Calculated properties

Compound, Case, Theory, ⁷⁵As NQCC [MHz], Atomic spin population (Voronoi partitioning) [electrons]
zinc-blende gallium(III) arsenide, "arsenic self-interstitial, charge 0, spin 1/2, about Cs symmetry, nucleus: As with 3 Ga at 2.35 to 2.73 Å and 1 As at 2.38 Å, part of the defect and with the most spin", r²SCAN on HSE06 geometries, -151, 0.392